Calculations on Ba2AgSi3 (Fddd) with r2SCAN+SOC (remark: The undoped crystal's own electrons and holes change the coefficient by 10 μV/K or more up to 10¹⁹ per cm³ at 300 K, up to 10²⁰ at 600 K and up to 10²¹ at 900 K, and the second set's often at heavier doping and lower temperature too. Those values, of which some even have their sign reversed, hang on the gap, and on giving electrons and holes the same relaxation time. r2SCAN usually makes a gap too narrow. HSE06 gives these bands a gap of 0.17 eV) yield a relaxation-time-normalized electrical conductivity of the undoped crystal parallel to the a axis at room temperature of 0.46 ×10¹⁸ per Ω m s, a relaxation-time-normalized electrical conductivity of the undoped crystal parallel to the a axis at 600 K of 3.3 ×10¹⁸ per Ω m s, a relaxation-time-normalized electrical conductivity of the undoped crystal parallel to the a axis at 900 K of 7.8 ×10¹⁸ per Ω m s, an undoped electrical conductivity over relaxation time along the b axis at room temperature of 0.63 ×10¹⁸ per Ω m s, an undoped electrical conductivity over relaxation time along the b axis at 600 K of 4.6 ×10¹⁸ per Ω m s and an undoped electrical conductivity over relaxation time along the b axis at 900 K of 11 ×10¹⁸ per Ω m s.
Calculations on ZrMo2O8 (Pmn21) with r²SCAN yield a maximum longitudinal piezoelectric coefficient e33* of 0.58 C/m², a max. longitudinal piezo coefficient d of 8.3 pC/N, a largest piezoelectric shear constant d of 16.5 pC/N, an abs(dh) of 6.8 pC/N, a piezoelectric voltage constant g33 maximized over crystal orientation of 70.9 mV m/N and a maximum thickness-mode electromechanical coupling coefficient k_t² of 3.0 %.
Calculations on electrons in BaSrMgSi2O7 (P21) with r2SCAN+SOC yield a thermopower S with 1e+18 carriers/cm³ at 900 K of -539 uV/K, a thermopower S with 1e+19 carriers/cm³ at 900 K of -342 uV/K and a thermopower S with 1e+20 carriers/cm³ at 900 K of -160 uV/K.
With r2SCAN+rVV10, we obtain for rock-salt SrSe (Fm-3m) (remark: without LO-TO splitting) a highest Γ-point phonon frequency of 140 cm-1. As measured, it has a zone-centre TO phonon of 141 cm⁻¹.